First-principles data

TiBaP2O8 (space group P-3m1) by SevenNet-0+D3(BJ) (machine-learned potential) -> compression modulus 74 GPa
Cd2MgTe3 (space group P3m1) by PBEsol -> minimum optical phonon frequency ω_min at the Γ point (imaginary modes negative) 18.26 1/cm